First-principles data

Task: estimate the LAK on r2SCAN geometries result for a Zn atom (bonded to 4 O; 3.60 Å from the defect) at interstitial H (charge +1; as a hydroxyl; nearest metals Zn at 2.4 Å, In at 2.5 Å, In at 2.7 Å, In at 2.7 Å and Zn at 3.6 Å) in InGaZnO4 (amorphous, low density, 5.24 g/cm³) (remark: such values missed their lab check; a learned potential made the glass).
Answer: nuclear quadrupole coupling constant C_Q of ⁶⁷Zn -22.3 MHz